Computed values

Cs2Ni3Te4 (space group Fmmm), (110) surface, 5.7 Å film / r²SCAN / work function Φ: 2.8 eV
TiTaNbIr (space group F$\bar{4}$3m), (110)-oriented surface, 13.4 Å slab / LDA / work function Φ: 4.1 eV
Ca$_2$Al$_3$ (space group Fdd2), (100)-oriented surface, 12.7 Å slab / HSE06 / work function Φ: 3.1 eV
ScPtAgZn (space group F$\bar{4}$3m), (110)-oriented surface, 4.5 Å slab / r²SCAN / work function Φ: 3.9 eV